Calculated properties

formula & theory & remark & result \\
\hline
SiO2–Mo3In interface & r²SCAN with HSE06 band edges & a learned potential made the glass; doubtful & φ_Bp 5.023 eV \\
HfRu/SiGe(110) & r²SCAN with HSE06 band edges & this method failed its lab check & φ_Bn 0.56 eV; φ_Bp 0.47 eV \\
LaGa0.5Sc0.5O3/KNbO3 on SrSnO3(001) & a dielectric-dependent hybrid+SOC & this method failed a lab check: barrier for electrons & conduction-band offset (KNbO3 minus LaGa0.5Sc0.5O3) -3.415 eV \\
Fe(110) (Im-3m)/WS2(0001) (P63/mmc) Schottky contact & r²SCAN+rVV10 with HSE06 band edges & this method failed a lab check: a barrier's change between two metals on one substrate & φ_Bn 0.70 eV; φ_Bp 0.81 eV \\
Si0.8Ti0.2O1.71N0.19/4H-SiC interface & r²SCAN with hybrid band edges & a learned potential made the glass; this method failed a lab check: barrier for electrons & conduction band offset (Si0.8Ti0.2O1.71N0.19 relative to 4H-SiC) 1.356 eV \\
YRh2(110) (Fd-3m) grown on GaN(110) (F-43m) & r²SCAN+rVV10 & - & shortest distance across the interface 2.05 Å; potential step due to the interface dipole -0.44 eV \\
Pm-3n V3Sn(100) on I-42m Ag2BaGeS4(001) & r²SCAN+rVV10 & this method failed a lab check: work of separation & work of separation per unit area 1.98 J m⁻² \\
YGa6/InGaP2(110) & r²SCAN with HSE06 band edges & this method failed its lab check & φ_Bn 0.59 eV; φ_Bp 1.15 eV \\